| compound | space group | method | B0 [GPa] |
|---|---|---|---|
| Bi₃Mg₂Nb₃O₁₄ (bismuth magnesium niobium oxide) | R3̄m, no. 166 | r²SCAN | 159 |
| La3PdCu2In3 | P-62m | r²SCAN | 71 |